First-principles data

1. amorphous HfO₂ with 6.7 OH groups/nm², surface Hf atom (bonded to 6 O, and to Br of the adsorbate; 3.1 Å below the adsorbate-free surface's top heavy atom) beside intact adsorbed SiBr4, coverage = 0.84/nm2: PBEsol ΔSCF on r2SCAN+rVV10 geometries (remark: its lab check passed, but had no case like this; one small patch, and a learned potential made the glass; its calibration, in a metal, may not carry over; at best metastable, as a reacted form is lower; less sure for a transition metal in a compound) Hf 4f7/2 BE (vs. E_vac of the adsorbate-free surface, one-point calibration to experiment) 20.63 eV